Computed values

We ran PET-MAD-S 1.6 (machine-learned potential) on Zn substituting for Ga in HfFeCoGa (space group F-43m) (1 in 8) and found that its substitution energy E_sub is 0.91 eV.
When K2LiAg3V2O8 (space group P-4) is calculated with PBEsol+U, the computed band gap Eg is 1.68 eV.
When a neutral Zn vacancy (site 4 of 4) in LaAg₄Zn₈ (space group C2/m, no. 12) (vs. pure elements, 26 atoms/cell) is calculated with PBEsol, the defect formation energy is 0.82 eV.
We ran r2SCAN on the (100) facet of ordered Mg₀.₄Hg₀.₂Zn₀.₄Te (space group Imm2, no. 44) (thickness t = 8.9 Å) and found that its ionization potential (IP) is 5.62 eV.
When the (11-20) facet of YScSb₂ (space group P-3m1, no. 164) (thickness t = 12.6 Å) is calculated with r2SCAN+SOC, the D(E) averaged from about 0.2 eV below to about 0.2 eV above EF is 0.133 states/eV per atom.
We ran MACE-MPA-0 (machine-learned potential) on neutral antisite vanadium on the I sublattice (next to 1 Cd and 2 V) in a sheet of VCdI₄ (vs. pure elements, 36 atoms/cell) and found that its defect formation energy is 4.45 eV.
We ran r2SCAN on V₅Ge (space group Cmmm, no. 65) and found that its lattice parameter a is 4.131 angstrom, its unit-cell edge length b is 12.30 angstrom, its unit cell dimension c is 3.145 angstrom, its D_calc is 6.801 g cm⁻³, its average distance from each atom to its closest neighbor is 2.557 angstrom and its minimum nearest-neighbour distance is 2.528 angstrom.
We ran PET-OMAD-S (machine-learned potential) on the (100) surface of Ag3CuIn (space group Pnma) (13.9 Å film) and found that its specific surface energy is 1.23 J/m^2.
When the (001) facet of Mg₂PdSn₂ (space group I4₁/amd, no. 141) (thickness t = 14.7 Å) is calculated with PBEsol, the specific surface energy is 0.79 J/m^2.
When Al₁₁InSb₁₂ (space group Cm, no. 8) is calculated with PBEsol, the D_calc is 5.648 g cm⁻³, the average distance from each atom to its closest neighbor is 2.845 angstrom, the lattice parameter a is 33.32 angstrom, the unit-cell edge length b is 5.696 angstrom, the unit cell dimension c is 5.861 angstrom and the conventional-cell β is 98.14 deg.
We ran LDA on a Sb-on-Se substitution (3-fold site) in a sheet of ZrSe₃ (zirconium triselenide) (16.7% Sb-doped) (remark: doubtful: the cells may differ in a second way, such as a distortion that only some of them made, so their differences needn't come from the stated change) and found that its D(E) averaged from about 0.4 eV below to about 0.4 eV above EF is 0.317 states/eV per atom.
We ran r2SCAN on an Al-on-Ge substitution in Ti₂Co₃Ge (space group P6₃/mmc, no. 194) (site fraction 1/6) and found that its substitution energy E_sub is 0.28 eV.
When the (100) facet of LaFe₂PN (space group Cmcm, no. 63) (thickness t = 5.6 Å) is calculated with HSE06 (remark: doubtful: it includes the strain energy of another functional's geometry), the specific surface energy is 1.61 J/m^2.
When half-Heusler TiRhSb is calculated with PET-MAD-S 1.6 (machine-learned potential), the aggregate compressional wave velocity VP is 5.362 km/s, the transverse acoustic velocity vT in polycrystalline form is 2.844 km/s and the Debye temperature derived from elastic moduli is 355.1 K.
When a Ba-on-Sr substitution in Sr₂ScBiO₆ (space group P2₁/c, no. 14) (site fraction 1/8) is calculated with LDA (remark: doubtful: it includes the strain energy of another functional's geometry), the substitution energy E_sub is 0.24 eV.
When a neutral Zn vacancy in ordered Mg₀.₂Zn₀.₈ (space group C2/m, no. 12) (supercell size: 30 atoms) is calculated with PBEsol, the D(E) averaged from about 0.4 eV below to about 0.4 eV above EF is 0.324 states/eV per atom.